Calculated properties

Task: estimate the r2SCAN on r2SCAN+rVV10 geometries result for a surface O atom (bonded to Zn and Ga, and to Si of the adsorbate; 0.4 Å below the adsorbate-free surface's top heavy atom) beside reacted SiH2(NEt2)2 (turned into C8H23N2Si (with H from the slab, on Ga and O)) on non-crystalline InGaZnO$_{4}$ carrying 6.9 OH per nm² of surface (coverage 0.43 × 10¹⁴ cm⁻²) (remark: one small patch, and a learned potential made the glass; the surface is metastable, as it has a lower form; other products may be lower).
Answer: ground-state QTAIM charge of O -1.48 e and QTAIM charge of O in the presence of the core hole, including the hole's charge -0.88 e

Q: What does DFT (r2SCAN) give for migration of Ru along a Σ3 [1-10](112) symmetric tilt grain boundary in fcc-Cu (remark: this method missed its lab check; may depend on the cell's width)?
A: The migration energy of the Ru interstitial or interstitialcy along [1-10] is 0.94 eV.

Q: What does hybrid DFT (HSE06) give for In on Ge's site next to interstitial F in diamond-cubic Ge [Fd-3m] (in its lowest form at each charge) (remark: it may have changed its form)?
A: The formation energy shift for q = 0 under +2% in-plane biaxial strain on (001), energetically preferred orientation is -334 meV and the strain-induced shift in formation energy for the lowest-energy defect orientation, uniaxial stress along [110], +1% strain, q = 0 is -108 meV.

Task: estimate the PBEsol + harmonic transition-state theory on rescaled r2SCAN geometries and vibrations result for C$_{\mathrm{i}}$ diffusion in Ru$_{2}$Al$_{3}$ [I4/mmm, No. 139] (along [001], the fastest diffusion direction) (remark: not checked against measurements).
Answer: common logarithm of the diffusion constant in m² s⁻¹ at 100 °C -31.2, common logarithm of the diffusion constant in m² s⁻¹ at 400 °C -19.7, common logarithm of the diffusion constant in m² s⁻¹ at 800 °C -14.4, diffusion E$_{a}$ (local Arrhenius slope, 400 °C) 1.90 eV and log10 of the diffusion pre-exponential factor D$_{0}$ (m²/s) at 400 °C -5.5

Task: estimate the PBEsol on rescaled r2SCAN geometries result for the bound C–vacancy pair, with the vacancy on the N site, in Ta$_{4}$N$_{5}$ [I4/m, No. 87] (energetically preferred inequivalent N site, C surrounded by 5 Ta, with vacancy formation, μ(C) set by CH$_{4}$ giving off H$_{2}$, removed N relative to the element) (remark: not checked against measurements).
Answer: solution energy without ZPE correction 3.04 eV and energy of solution corrected for zero-point vibrations using r2SCAN frequencies 2.52 eV

Task: estimate the PBEsol on HSE06 geometries result for a Ta atom occupying a Sn lattice site paired with an Al atom occupying a Sn lattice site in rutile tin dioxide (charge +1, spin 1/2, about Cs symmetry, nucleus: Al with 6 O at 1.91 to 2.11 Å, part of the defect, 2.03 Å from the atom with the most spin) (remark: the isotropic part lacks core polarization).
Answer: ²⁷Al isotropic hyperfine coupling constant -14.4 MHz and axial part b of the aluminum-27 hyperfine interaction (A∥ = A$_{iso}$ + 2b) 0.42 MHz

Q: What does DFT (r2SCAN) give for the interstitial-substitutional B-F pair, with F replacing Mo and displaced from the ideal lattice site, in molybdenum [Im-3m, No. 229] (108-site supercell, B–F distance 2.26 Å, no shared host neighbors, B coordinated by 5 Mo and F by 5 Mo)?
A: The V$_{rel}$(pair) − ΣV_rel(isolated defects) is -6.0 Å3, the maximum displacement d$_{max}$ of the host atoms is 0.18 Å, the B Bader charge is -0.73 e, the minimum B-Mo distance is 2.24 Å, the F Bader charge is -0.81 e and the minimum F-Mo distance is 2.10 Å.

Q: What does r2SCAN+rVV10//rev-vdW-DF2 give for C$_{2}$H$_{5}$(ads) → C$_{2}$H$_{4}$(ads) + H(ads) on Al/Cu-terminated θ-CuAl$_{2}$(101) (remark: not checked against measurements)?
A: The reaction energy E$_{rxn}$, non-interacting separate adsorbates is 0.65 eV.

Task: estimate the optB88-vdW//rev-vdW-DF2 result for the reaction Ru(cymene)(tmm)* + O* → Ru(CH2C(CH)CH2)(cymene)* + OH* on Ru(0001) precovered with 7.5 O per nm² (1.59 nm² cell, cymene: p-cymene, tmm: trimethylenemethane) (remark: the same calculation in rev-vdW-DF2 missed its lab check on clean surfaces' barriers; the clean surface's cell may differ in width).
Answer: transition-state destabilization relative to the clean surface, both energies referenced to the gas (positive = less stable) 0.42 eV

Q: What does hybrid DFT (HSE06) give for a Si vacancy with added 2 H near the interface of pseudomorphic Si0.75Ge0.25 on Si(001) (3.4 Å from interface 1 on the Si side) (remark: one site in one model)?
A: The spin-only total magnetic moment of the supercell, charge state -2 is 0.00 Bohr magnetons.

Task: estimate the DFT (r2SCAN) result for an O atom (bonded to 2 In and 2 Ga; to 1 In and 2 Ga without the defect; 2.84 Å from the defect) at interstitial H (charge -1; as H on metal; nearest metals Ga at 1.8 Å, In at 2.0 Å, In at 2.1 Å, Ga at 3.0 Å and Ga at 3.6 Å) in amorphous In-Ga oxide (In:Ga = 1:2) (remark: not checked against measurements; a learned potential made the glass; usually not the lowest form at this charge; without the cell's charged background, about 0.2 eV higher per unit of positive charge; with the core hole its sign may differ).
Answer: initial-state oxygen 1s core-electron binding energy minus its mean value in the film without defects -0.51 eV and initial-state chemical shift of the O 1s XPS binding energy from the same atom's defect-free value 0.16 eV

Q: What does r2SCAN + Kubo-Greenwood on PBEsol geometries give for Cu randomly substituted for Ta in tantalum carbide [Fm-3m, No. 225] (12.0 defects per 100 lattice sites, i.e. 24% of the Ta sublattice, static lattice, directionally averaged) (remark: not fully relaxed)?
A: The residual electrical resistivity is 137 micro-ohm cm and the residual electrical resistivity normalized by defect concentration is 11 μΩ cm per % of sites.

Task: estimate the r2SCAN on r2SCAN+rVV10 geometries result for a Cl atom (bonded to Al, and to Hf of the surface) of intact adsorbed AlMe2Cl on monoclinic HfO$_{2}$ (-111) surface after fluorination (18.3 × 10¹⁴ F atoms/cm²) (coverage 0.76 × 10¹⁴ cm⁻²) (remark: the surface is metastable, as it has a lower form; a bond of the surface opens).
Answer: ground-state QTAIM charge of Cl -0.74 e, QTAIM charge of Cl in the presence of the core hole, including the hole's charge 0.00 e and Bader electrons gained by the adsorbate upon core-hole creation (overestimates the charge transfer) 0.17

Task: estimate the DFT (r2SCAN) result for an O atom (bonded to 2 Ga and 2 Zn; 2.67 Å from the defect) at interstitial H (charge -1; as H on metal; nearest metals Zn at 1.6 Å, Zn at 1.8 Å, Ga at 2.8 Å, Zn at 2.9 Å and Zn at 2.9 Å) in a-Ga-Zn-O (cation ratio Ga:Zn = 1:1) (remark: such values missed their lab check; a learned potential made the glass; usually not the lowest form at this charge).
Answer: ¹⁷O C_Q 3.27 MHz and EFG tensor asymmetry 0.66

Q: What does hybrid DFT (HSE06) give for Al on Y's site next to N on O's site in cubic Y2O3 [Ia-3] (in its lowest form at each charge) (remark: not checked against measurements)?
A: The (-/0) acceptor level above the valence band is 2.79 eV, the pressure coefficient of the (0/-1) charge transition level with respect to the valence band edge is 2 meV/GPa and the ∂(E$_{CBM}$ − ε(0/-1))/∂P is 27 meV/GPa.

Task: estimate the HSE06 ΔSCF on r2SCAN+rVV10 geometries result for an F atom (bonded to C; F-C 1.35 Å) of intact adsorbed hexafluorobutadiene on am-Al$_{2}$O$_{3}$ with a surface F concentration of 7.2 at./nm² (coverage 0.90 × 10¹⁴ cm⁻²) (remark: not checked against measurements; one small patch, and a learned potential made the glass; the surface is metastable, as it has a lower form).
Answer: F 1s core-level binding energy shift ΔE$_{B}$ referenced to F in the 1.35 Å F–C bond of the free C$_{4}$F$_{6}$ molecule 0.16 eV

Q: What does r2SCAN with HSE06 band edges give for a Sn atom occupying a P lattice site in ordered Ga$_{0.75}$Al$_{0.25}$P [P-43m, No. 215] (ordered structure, atoms exchanged with the bulk elements) (remark: not checked against measurements)?
A: The energy of defect formation with the Fermi level at the gap centre is 2.57 eV and the lowest-formation-energy charge state at midgap is -1 e.

Task: estimate the DFT (r2SCAN) result for wurtzite ZnO with Na on 25% of the cation sites and In on 25% of the cation sites (stress-free, one quasi-random Zn24Na12In12O48 cell, single domain) (remark: not checked against measurements; functionals disagree widely).
Answer: 33 component of the piezoelectric stress tensor e 2.48 C m⁻²

Task: estimate the r2SCAN ΔSCF on r2SCAN+rVV10 geometries result for an N atom (in C9H17HfN2O3; bonded to 2 C and Hf; accepting an H bond from O; one of 2 alike) of the adsorbed product of the step O-Hf(C5H5)(NMe2)2* + O3 → O-Hf(C5H5)(NMe2)(NMeCH2-OOOH)* (earlier: HfCp(NMe2)3 binds at O-H and loses NMe2 as HNMe2) on α-cristobalite SiO$_{2}$(101) surface with 4.9 single silanol groups per nm² (coverage 0.61 × 10¹⁴ cm⁻²) (remark: not checked against measurements; the product may have lower forms).
Answer: nitrogen 1s core-electron binding-energy shift relative to N bonded to 2 C and Hf in gaseous HfCp(NMe2)3, averaged over 3 such atoms 0.79 eV, N 1s ΔE$_{i}$, initial-state part, relative to N bonded to 2 C and Hf in gaseous HfCp(NMe2)3, averaged over 3 such atoms 1.27 eV and screening part of the nitrogen 1s chemical shift, ref. N bound to 2 C and Hf in gaseous (C5H5)Hf(NMe2)3, averaged over 3 such atoms -0.48 eV

Q: What does ωB97M-V/SMD//B3LYP-D4 give for aqueous HF etching of the Si–O bond of Si(OH)$_{3}$-OC$_{2}$H$_{5}$ (cluster model of deposited SiO$_{2}$) (associative alternative to the lowest reaction path identified, at 1 M etchant with 3 more explicit waters) (remark: this method missed its lab check)?
A: The Gibbs energy of activation at 25 °C taken as the largest increase from the reactants or any preceding minimum is 65.8 kJ mol⁻¹.

Task: estimate the DFT (r2SCAN) result for a K atom occupying a B lattice site in Al$_{7}$BN$_{8}$ [Cm, No. 8] (atomically ordered alloy) (remark: this charge state isn't settled).
Answer: shortest K–N separation, defect charge +4 2.41 Å, off-center displacement of K (charge state +4) 1.06 Å, shortest K–N separation, defect charge -1 2.35 Å, off-center displacement of K (charge state -1) 0.15 Å, shortest K–N separation, defect charge -2 2.43 Å and off-center displacement of K (charge state -2) 0.14 Å

Task: estimate the CCSD(T)//ωB97X-D3(BJ) result for the gas-phase dissociation ZnMe(SiMe3) → ZnMe + SiMe3 (remark: not checked against measurements).
Answer: bond cleavage energy at 0 K 3.01 eV

Task: estimate the RPBE result for a regular Al–O bond near the Al$_{2}$O$_{3}$/Si(001) interface (1.8 Å into the amorphous Al2O3 from interface 1, the upper (001) face of Si against Al2O3, total charge 0, reaction: Al-O + H2 → Al-H + H-O) (remark: one path at one site in one model; not checked against measurements).
Answer: E$_{a}$ (forward) 1.47 eV, E$_{a}$,rev 0.50 eV and reaction energy, ΔE 0.97 eV

Task: estimate the TASK on r2SCAN geometries result for Na-doped ZnTe (F-43m, 6.25% of Zn sites substituted, 1.1×10²¹ cm⁻³) (periodic dopant array, charge state q = 0, cell fixed to the undoped r2SCAN+rVV10 lattice, no SOC) (remark: the same calculation in HSE06 missed its lab check).
Answer: calculated change in E$_{g}$ with doping (host-like valence edge to host-like conduction edge) 0.041 eV